First-principles data

At the GFN1-xTB (tight binding) level, GeN4Si2 in #6 shows a reciprocal of the direction-averaged inverse hole effective mass of 1.974 m₀.